Formula, Symmetry, Theory, Result, observed
hexagonal dimagnesium stannide, No. 189, r2SCAN meta-GGA, ρ 3.91 g/cm^3; formation energy with respect to competing phases 79 meV per atom; cohesive energy (E_coh) 2.41 eV per atom; electronic density of states at the Fermi level N(EF) 0.25 per eV per atom, Mg2Sn (Fm-3m): density = 3.592 g/cm³
sulphotsumoite (Bi₃Te₂S), -, rev-vdW-DF2, ρ 7.83 g/cm^3; formation energy with respect to competing phases 4 meV per atom; electronic density of states at the Fermi level N(EF) 0.04 per eV per atom, "density = 8.13 g/cm³ (sulphotsumoite, calculated from cell, X-ray)"
Zr2SbP, P63/mmc, r2SCAN meta-GGA, ρ 6.53 g/cm^3; formation energy with respect to competing phases -103 meV per atom; cohesive energy (E_coh) 5.61 eV per atom; electronic density of states at the Fermi level N(EF) 0.25 per eV per atom, -
orthorhombic LiPtZn₃, No. 63, r2SCAN meta-GGA, ρ 9.62 g/cm^3; formation energy with respect to competing phases 18 meV per atom; cohesive energy (E_coh) 2.80 eV per atom; electronic density of states at the Fermi level N(EF) 0.27 per eV per atom, -
CaFe2O4-type BaGd₂O₄, -, r2SCAN meta-GGA, ρ 7.57 g/cm^3; formation energy with respect to competing phases -32 meV per atom; cohesive energy (E_coh) 6.54 eV per atom, -
clinopyroxene magnesium metagermanate, No. 15, r2SCAN meta-GGA, ρ 4.43 g/cm^3; formation energy with respect to competing phases -8 meV per atom; cohesive energy (E_coh) 5.17 eV per atom, "MgGeO3 (ilmenite, R-3): density = 4.97 g/cm³"
rock-salt yttrium monotelluride, No. 225, r2SCAN meta-GGA, ρ 6.14 g/cm^3; formation energy with respect to competing phases 36 meV per atom; electronic density of states at the Fermi level N(EF) 0.56 per eV per atom, -
cubic RbKS, No. 216, r2SCAN+rVV10, ρ 2.42 g/cm^3; formation energy with respect to competing phases 33 meV per atom; cohesive energy (E_coh) 2.85 eV per atom, -
orthorhombic NaCuS₂, No. 66, r2SCAN meta-GGA, ρ 3.54 g/cm^3; formation energy with respect to competing phases 114 meV per atom; cohesive energy (E_coh) 3.27 eV per atom, -
ilmenite-type zinc tin trioxide, -, r2SCAN meta-GGA, ρ 6.76 g/cm^3; cohesive energy (E_coh) 4.37 eV per atom, -
bcc cobalt metal, -, r2SCAN meta-GGA, ρ 8.92 g/cm^3; formation energy with respect to competing phases -6 meV per atom; cohesive energy (E_coh) 4.73 eV per atom; electronic density of states at the Fermi level N(EF) 0.93 per eV per atom, "Co (P63/mmc): density = 8860 kg/m³ (at STP), cohesive energy = 439 kJ/mol, or 4.55 eV per atom (enthalpy of atomisation)"
half-Heusler TiPtSn, F-43m, r2SCAN+rVV10, ρ 10.23 g/cm^3; cohesive energy (E_coh) 5.77 eV per atom, -
tetragonal MgAl₂Te₄, No. 82, r2SCAN meta-GGA, ρ 4.24 g/cm^3; formation energy with respect to competing phases -12 meV per atom; cohesive energy (E_coh) 3.28 eV per atom, -
orthorhombic LaMg₂Ni, No. 63, r2SCAN meta-GGA, ρ 4.58 g/cm^3; formation energy with respect to competing phases -14 meV per atom; cohesive energy (E_coh) 3.21 eV per atom; electronic density of states at the Fermi level N(EF) 0.61 per eV per atom, -
Ni3AlO6, R3, r2SCAN meta-GGA, ρ 5.61 g/cm^3; cohesive energy (E_coh) 5.05 eV per atom; electronic density of states at the Fermi level N(EF) 0.39 per eV per atom, -
ilmenite-type NiMnO₃, No. 148, r2SCAN+U, ρ 5.67 g/cm^3, -
Mg2Cd2TeSe3, C2, r2SCAN meta-GGA, ρ 4.55 g/cm^3; formation energy with respect to competing phases 40 meV per atom; cohesive energy (E_coh) 2.96 eV per atom, -
monoclinic LiLa₂RuO₆, No. 14, r2SCAN+rVV10, ρ 6.62 g/cm^3; formation energy with respect to competing phases -58 meV per atom; cohesive energy (E_coh) 6.16 eV per atom, -
hexagonal DyZnAl, No. 194, r2SCAN meta-GGA, ρ 6.90 g/cm^3; formation energy with respect to competing phases 13 meV per atom; electronic density of states at the Fermi level N(EF) 0.61 per eV per atom, -
reedmergnerite (NaSi₃BO₈), -, r2SCAN+rVV10, ρ 2.82 g/cm^3; formation energy with respect to competing phases 0 meV per atom; cohesive energy (E_coh) 6.34 eV per atom, "density = 2.77 g/cm³ (reedmergnerite, from X-ray cell)"
Th2SiN2, I4/mmm, r2SCAN meta-GGA, ρ 8.20 g/cm^3; formation energy with respect to competing phases 181 meV per atom; cohesive energy (E_coh) 6.53 eV per atom; electronic density of states at the Fermi level N(EF) 0.31 per eV per atom, -
monoclinic Ra₆Sr₇H₂₆, No. 12, r2SCAN meta-GGA, ρ 4.51 g/cm^3; formation energy with respect to competing phases 105 meV per atom; cohesive energy (E_coh) 2.60 eV per atom, -
triclinic SbI₃Br₂Cl₆, No. 2, r2SCAN+rVV10, ρ 3.70 g/cm^3; formation energy with respect to competing phases -3 meV per atom; cohesive energy (E_coh) 2.03 eV per atom, -
hexagonal LaRhIn, No. 189, DFT (PBEsol), ρ 8.79 g/cm^3; formation energy with respect to competing phases 12 meV per atom; electronic density of states at the Fermi level N(EF) 0.83 per eV per atom, -